Computed values

## MoLuO4I (C2/m)
HSE results
V/N: 18.9 Å3/atom

## Cs5CuAs2 (R-3m)
r²SCAN results
E_form: -0.44 eV/atom

## VCu3S3Te (R3m)
GGA-PBEsol results
V/N: 20.1 Å3/atom

## BeO2 (Pa-3)
DD-r2SCANH results
calculated minimum direct band gap: 8.106 eV

## PtZrHfS6 (Cm)
rVV10 results
V/N: 21.7 Å3/atom

## Al5P3Sb2 (I-4m2)
vdW-DF-C09 results
E_form: -0.35 eV/atom

## Pd7Ti (I4/mmm), biaxial ε_∥ = +2.4%, (100) plane
vdW-DF2 results
N(E) within ~0.2 eV of E_F: 0.861 states/eV per atom
elastic strain energy: 6.246 meV per atom
mean in-plane normal stress in the tension-positive convention: 2.538 GPa

## La2Fe2Al2C (C2/m), +0.8% biaxial strain in the (001) plane
r²SCAN results
remark: without LO-TO splitting
highest phonon wavenumber at q = 0 (without LO–TO splitting): 835 cm-1

## CuMo7 (P4/mmm), lattice parameters set to Mo7Ag values
HISS results
calculated band-gap energy: 0.00 eV

## InGaAlPAs2 (Cm)
MACE-MPA-0 (machine-learned potential) results
Ga2AlPAs2–In2AlPAs2 mixing energy (Cm endmembers as reference): 3.869 meV per atom

## AgPdC2 (P6_3/mmc)
r²SCAN results
V/N: 12.7 Å3/atom

## SnAs3 (Pmm2)
WC results
N(E) within ~0.4 eV of E_F: 0.393 states/eV per atom

## Co4S3OCl4 (P3m1), lattice parameters set to Ir4S3OCl4 values
BEEF-vdW results
remark: doubtful: it relaxed to a cell whose proportions differ from the given one's by over 8%
highest spin magnetic moment among all atomic sites: 0.017 μB

## AlScO3 (R3c)
GGA-PBEsol results
lowest zone-center optical phonon frequency (negative if imaginary): 236.0 cm-1
mean electronic dielectric constant ε_∞: 4.229
average lattice thermal conductivity at 300 K: 14.28 W/(m K)
lattice thermal conductivity κ_⊥ (normal to c) at 300 K: 14.36 W/(m K)
phonon thermal conductivity along the c-axis at 300 K: 14.11 W/(m K)
orientation-averaged phonon thermal conductivity at 300 K for isotopically pure material: 14.28 W/(m K)

## Li2RbCsCl4 (Amm2)
GGA-PBEsol results
V/N: 27.3 Å3/atom

## orthorhombic SiS2, [100]–[010] shear strain: +3.6%
rev-vdW-DF2 results
elastic strain energy: 1.189 meV per atom
shear component of the stress tensor: 0.438 GPa